DFT results

| crystal | symmetry | functional | compression modulus [GPa] |
|---|---|---|---|
| monoclinic Pd3Pt3AlIn | C2/m | PBEsol | 210 |